With r²SCAN+D4, we obtain for Cd2Hg2S3Te (Pc) an enthalpy of formation of -0.5 eV/atom.